Computed values

Calculations on the reaction O-H* + Ru(C6H6)(chd) → O-Ru(C6H6)(chd·H)* (Ru(C6H6)(chd) = (benzene)(1,3-cyclohexadiene)ruthenium) at a full inhibitor layer of (dimethylamino)trimethylsilane (bound by SiMe3(NMe2) + H* → SiC3H9* + C2H7N; 2.8 per nm²) on amorphous SiO₂ with 4.1 OH/nm² (1.45 nm² supercell, gas pressure 10 Pa) with transition-state theory on ωB97M-V//r2SCAN+rVV10 (remark: not checked against measurements; a spectator ligand has slipped on or left its metal; one patch of a glass that a learned potential made; the slab has a lower form; with estimated vibrations) yield a kB T² d ln k/dT for the reaction from the adsorbed state at 250 °C of 3.56 eV, a log10 of the surface reaction rate constant relative to the adsorbed state, k in s⁻¹, T = 250 °C of -21.8, a log10 of the reverse rate constant in s⁻¹ at 250 °C of 7.5 and a log10 of the forward turnover frequency in s⁻¹ at 250 °C, neglecting the reverse reaction of -29.3.